Simulation summary

DFT (PBEsol) predicts that tin oxide (SnO2) (P3221) has a minimum optical phonon frequency ω_min at the Γ point (imaginary modes negative) of 96.11 cm-1, a mean high-frequency relative permittivity of 3.971 and a long-wavelength refractive index n∞ averaged over polarisation directions of 1.993. Experiment gives SnO2 (P42/mnm) a refractive index of 1.997 (at 589 nm). Experiment gives SnO2 (rutile, P42/mnm) an electronic permittivity of 3.92 (low temperature).
PW91 gives the W-Fe-Zn-Sn compound W2Fe4ZnSn (R-3m) (FM state) a density of states within about 0.4 eV of the Fermi energy of 0.704 states/eV per atom, a spin polarisation near the Fermi level of 32.40 % and a maximum spin magnetic moment on a single atom of 1.213 μ_B.
DFT (PBEsol) predicts that ordered Cd0.5Zn0.5Te (P3m1) (remark: without LO-TO splitting) has a highest Γ-point phonon frequency of 175 cm-1.
DFT (PBEsol) predicts that Ta2NbN3 (Pmm2) (+3% uniaxial strain along [010]) has a calculated band-gap energy of 0.00 eV.
DFT (PBE) predicts that HgSTe4 (Pmmn) (remark: doubtful) has a density of states within about 0.4 eV of the Fermi energy of 0.532 states/eV per atom.
DFT (PBE) gives copper oxide (CuO) (P42/mmc) (remark: doubtful: it includes the strain energy of another functional's geometry) a formation energy from the elements of -0.56 eV per atom. Measurements on CuO (C2/c) find a formation enthalpy of -38.5 kcal/mol, or -0.835 eV/atom (291 K).
PET-MAD-S 1.6 (machine-learned potential) predicts that scandium aluminum gallium oxide (ScAlGa6O12) (P1) has an average volume per atom of 10.7 Å^3/atom.
r2SCAN+D3(BJ) gives TaZrS4 (P2/m) a density of states within about 0.2 eV of the Fermi energy of 0.350 states/eV per atom.